compound & case & functional & mean nearest-neighbour distance [Å] & shortest center-to-vertex distance in the F coordination polyhedron [Å] & longest center-to-vertex distance in the F coordination polyhedron [Å] \\
\hline
orthorhombic silver difluoride & under uniaxial strain of -3% in the [100] direction, other dimensions fixed & r2SCAN+D3(BJ) & 2.083 & 2.083 & 2.084 \\